Computed values

the aqueous half-reaction [Ru(OH)3(H2O)3]⁺ + H⁺ + e⁻ ⇌ [Ru(OH)2(H2O)4]⁺
functional: r2SCAN-D4/SMD//B3LYP-D4 with 12 explicit outer waters
remark: the method's mean absolute error on like measurements is 0.30 V
standard electrode potential vs SHE: 0.45 V

one-electron reduction of [RuF(OH)2(H2O)3]⁺ to [RuF(OH)(H2O)4]⁺ with uptake of one H⁺ in water
functional: ωB97M-V/SMD//B3LYP-D4 with no outer waters
remark: this method missed its lab check; the method's mean absolute error on like measurements is 0.49 V
standard electrode potential vs SHE: 1.22 V

aqueous half-reaction [SnF4(H2O)2] + 2 e⁻ ⇌ [SnF4]²⁻ + 2 H2O
functional: DLPNO-CCSD(T)/CBS//B3LYP-D4 plus ωB97M-V/SMD solvation with no outer waters and a literature proton hydration energy
remark: the same calculation in ωB97M-V/SMD missed its lab check; the method's mean absolute error on like measurements is 0.29 V
standard electrode potential vs SHE: -0.32 V

aqueous half-reaction [CrF3(H2O)3] + e⁻ ⇌ [CrF3(H2O)]⁻ + 2 H2O
functional: ωB97M-V/C-PCM//B3LYP-D4 with no outer waters and a literature proton hydration energy
remark: the same calculation in ωB97M-V/SMD missed its lab check; a structure keeps a stray imaginary mode
standard electrode potential vs SHE: -0.64 V

aqueous half-reaction [WO2(OH)(H2O)3]⁺ + e⁻ ⇌ [WO(OH)3(H2O)2]
functional: r2SCAN-D4/SMD//B3LYP-D4 with 12 explicit outer waters
remark: the method's mean absolute error on like measurements is 0.30 V
standard electrode potential vs SHE: -0.78 V

the aqueous half-reaction [MoOF4(OH)]²⁻ + H⁺ + e⁻ ⇌ [MoF4(OH)2]²⁻
functional: PBE0-D3(BJ)/SMD//B3LYP-D4 with 12 explicit outer waters
remark: the method's mean absolute error on like measurements is 0.19 V
standard electrode potential vs SHE: -0.25 V

aqueous half-reaction [RuF2(OH)3(H2O)]⁻ + e⁻ ⇌ [RuF2(OH)3(H2O)]²⁻
functional: PBE0-D3(BJ)/SMD//B3LYP-D4 with 12 explicit outer waters
remark: the method's mean absolute error on like measurements is 0.19 V
standard electrode potential vs SHE: 0.14 V

the aqueous half-reaction [MoO2F4]²⁻ + e⁻ ⇌ [MoO2F4]³⁻
functional: ωB97M-V/SMD//B3LYP-D4 with no outer waters and a literature proton hydration energy
remark: this method missed its lab check; the method's mean absolute error on like measurements is 0.49 V
standard electrode potential vs SHE: -0.97 V

aqueous half-reaction [Sn(OH)2(H2O)4]²⁺ + 2 e⁻ ⇌ [Sn(OH)2(H2O)] + 3 H2O
functional: r2SCAN-D4/SMD//B3LYP-D4 with 12 explicit outer waters
remark: the method's mean absolute error on like measurements is 0.30 V
standard electrode potential vs SHE: -0.06 V

aqueous half-reaction [MoO2F(OH)(H2O)2] + H⁺ + e⁻ ⇌ [MoOF(OH)2(H2O)2]
functional: ωB97M-V/C-PCM//B3LYP-D4 with no outer waters
remark: the same calculation in ωB97M-V/SMD missed its lab check
standard electrode potential vs SHE: 0.19 V

aqueous half-reaction [Pd(OH)4(H2O)2] + 2 e⁻ ⇌ [Pd(OH)4]²⁻ + 2 H2O
functional: LC-ωPBE-D3(BJ)/SMD//B3LYP-D4 with no outer waters and a literature proton hydration energy
remark: the same calculation in ωB97M-V/SMD missed its lab check; the method's mean absolute error on like measurements is 0.44 V
standard electrode potential vs SHE: 0.92 V

the aqueous half-reaction [VF2(H2O)4]⁺ + e⁻ ⇌ [VF2(H2O)4]
functional: ωB97M-V/SMD//B3LYP-D4 with 12 explicit outer waters
remark: the method's mean absolute error on like measurements is 0.19 V
standard electrode potential vs SHE: -0.56 V

aqueous half-reaction [RuO2F(OH)(H2O)] + H2O + 2 e⁻ ⇌ [RuF(OH)5]²⁻
functional: PBE0-D3(BJ)/SMD//B3LYP-D4 with no outer waters and a literature proton hydration energy
remark: the same calculation in ωB97M-V/SMD missed its lab check; the method's mean absolute error on like measurements is 0.38 V; a species may have a lower form
standard electrode potential vs SHE: 0.55 V

aqueous [Ru(OH)3(H2O)3]⁺/[Ru(OH)3(H2O)3] redox couple
functional: PBE0-D3(BJ)/SMD//B3LYP-D4 with no outer waters and a literature proton hydration energy
remark: the same calculation in ωB97M-V/SMD missed its lab check; the method's mean absolute error on like measurements is 0.38 V
standard electrode potential vs SHE: 0.31 V

reduction [SbCl2(OH)4]⁻ + 2 H⁺ + 2 e⁻ → [SbCl2(OH)2]⁻ + 2 H2O in aqueous solution
functional: ωB97M-V/SMD//B3LYP-D4 with no outer waters
remark: this method missed its lab check; the method's mean absolute error on like measurements is 0.49 V
standard electrode potential vs SHE: 0.76 V

the aqueous half-reaction [As(HPO4)(OH)4]⁻ + 2 H⁺ + 2 e⁻ ⇌ [As(HPO4)(OH)2]⁻ + 2 H2O, ligand, in any protonation state: phosphate
functional: ωB97M-V/C-PCM//B3LYP-D4 with no outer waters
remark: the same calculation in ωB97M-V/SMD missed its lab check
standard electrode potential vs SHE: 0.67 V

aqueous [MnCl2(H2O)4]⁺/[MnCl2(H2O)4] redox couple
functional: ωB97M-V/SMD//B3LYP-D4 with no outer waters and a literature proton hydration energy
remark: this method missed its lab check; the method's mean absolute error on like measurements is 0.49 V
standard electrode potential vs SHE: 1.78 V

the aqueous half-reaction [Ru(NH3)4(H2O)2]³⁺ + e⁻ ⇌ [Ru(NH3)4(H2O)2]²⁺
functional: r2SCAN-D4/SMD//B3LYP-D4 with no outer waters and a literature proton hydration energy
remark: the same calculation in ωB97M-V/SMD missed its lab check; the method's mean absolute error on like measurements is 0.26 V
standard electrode potential vs SHE: 0.05 V

the aqueous half-reaction [SeO2(OH)2] + 2 H⁺ + 2 e⁻ ⇌ [SeO(OH)2] + H2O
functional: ωB97M-V/C-PCM//B3LYP-D4 with no outer waters
remark: the same calculation in ωB97M-V/SMD missed its lab check
standard electrode potential vs SHE: 1.23 V

aqueous half-reaction [RuO2(H2O)4]²⁺ + 2 e⁻ ⇌ [Ru(OH)4(H2O)2]
functional: ωB97M-V/SMD//B3LYP-D4 with no outer waters and a literature proton hydration energy
remark: this method missed its lab check; the method's mean absolute error on like measurements is 0.49 V
standard electrode potential vs SHE: 1.83 V

aqueous half-reaction [CeF6]²⁻ + e⁻ ⇌ [CeF6]³⁻
functional: ωB97M-V/SMD//B3LYP-D4 with no outer waters and a literature proton hydration energy
remark: this method missed its lab check; the method's mean absolute error on like measurements is 0.49 V
standard electrode potential vs SHE: -0.29 V

the aqueous half-reaction [Ti(OH)3(H2O)3]⁺ + H⁺ + e⁻ ⇌ [Ti(OH)2(H2O)4]⁺
functional: PBE0-D3(BJ)/SMD//B3LYP-D4 with 12 explicit outer waters
remark: the method's mean absolute error on like measurements is 0.19 V
standard electrode potential vs SHE: -0.06 V

aqueous half-reaction [Fe(C2H7O7P2)(OH)(H2O)4]⁺ + e⁻ ⇌ [Fe(C2H6O7P2)(H2O)4] + H2O, ligand, in any protonation state: 1-hydroxyethane-1,1-diphosphonate
functional: PBE0-D3(BJ)/SMD//B3LYP-D4 with no outer waters and a literature proton hydration energy
remark: the same calculation in ωB97M-V/SMD missed its lab check; the method's mean absolute error on like measurements is 0.38 V
standard electrode potential vs SHE: 1.04 V

aqueous half-reaction [Cu(OH)2(H2O)3] + H⁺ + e⁻ ⇌ [Cu(OH)(H2O)] + 3 H2O
functional: ωB97M-V/SMD//B3LYP-D4 with 12 explicit outer waters
remark: the method's mean absolute error on like measurements is 0.19 V
standard electrode potential vs SHE: 0.56 V